DFT results

| Compound | Symmetry | System | Method | Remark | Result |
|---|---|---|---|---|---|
| Pt2Cu | P63/mmc | (0001) surface, 13.2 Å film | r2SCAN | - | workfunction 5.71 eV |
| Co3Ga(100) slab | I4/mmm | t_film = 5.4 Å | r²SCAN+rVV10 | - | workfunction 4.41 eV |
| HfZr3NbN5 | I4mm | (110) surface, 9.0 Å film | r2SCAN | - | workfunction 2.21 eV |
| Nb6Cu7 | R-3m | - | PBEsol | - | lowest optical phonon frequency at Γ (imaginary shown as negative) 91.30 cm^-1 |
| FePd6Zn5 | C2/m | neutral Pd-on-Zn antisite (next to 2 Fe, 8 Pd and 2 Zn), 24-atom cell, from the pure elements | PBEsol | - | formation energy E_f 0.49 eV |
| Ti4Al | C2/c | Sn substituting for Al, 1 in 6 | r2SCAN | doubtful: the average over energy may be far from the value at the Fermi level itself, and can even change the other way | density of electronic states g(E) within roughly 0.4 eV on either side of the Fermi level 1.180 states/eV per atom |
| MnCoFe3Ni3 | I4mm | - | MEAM (force field) | - | Voigt–Reuss–Hill shear modulus 64.38 GPa; VRH Young's modulus 172.6 GPa; max. Γ phonon freq. (computed cell) 293.5 cm^-1; ΔE_mix vs. P4mm Mn2Fe3Ni3 and P4mm Co2Fe3Ni3 -12.49 meV/atom; isotropic Poisson ratio (VRH) 0.341; longitudinal wave velocity of the polycrystalline aggregate 5.682 km/s |
| Pb2OF2(100) slab | P4_2/nmc | t_film = 16.3 Å | LDA | - | EA 3.70 eV |
| CrRh2(0001) slab | P6_3/mmc | t_film = 19.1 Å | PBEsol | - | calculated energy band gap 0.00 eV |
| Nb4VRu(101) slab | P4/mmm | t_film = 9.0 Å | HSE06 | doubtful: it includes the strain energy of another functional's geometry | E_surf 2.76 J/m2 |
| VRuNiGa | I-4m2 | Mn substituting for Ni, 1 in 8 | r2SCAN | - | cell parameter a 3.895 Å; c 6.685 Å; average of the 12 shortest interatomic distances from the doping site 2.628 Å; ΔV_atom/V_atom 0.091 % |
| AgIn4(001) slab | I4/m | t_film = 7.3 Å | r²SCAN+SOC | doubtful: the cell's symmetry or starting geometry may have kept it from a lower structure | density of electronic states g(E) within roughly 0.2 eV on either side of the Fermi level 0.452 states/eV per atom |
| Al6N5As | R3 | Ge substituting for As, 1 in 4 | r2SCAN | - | total spin moment m_s of the cell 1 μB; largest local spin magnetic moment μ_spin 0.218 μB |
| BaPd4Ge4(100) slab | I4/m | t_film = 8.6 Å | r2SCAN | - | workfunction 4.00 eV |
| CaPd4Ga2Al | R-3m | neutral vacant Ga site, 32-site supercell | r2SCAN | doubtful | density of electronic states g(E) within roughly 0.4 eV on either side of the Fermi level 0.393 states/eV per atom |
| Ti2CoCu3Al2 | Pm | - | PBEsol | - | density of electronic states g(E) within roughly 0.4 eV on either side of the Fermi level 0.691 states/eV per atom; Voigt–Reuss–Hill shear modulus 50.46 GPa; VRH Young's modulus 135.6 GPa; isotropic Poisson ratio (VRH) 0.343 |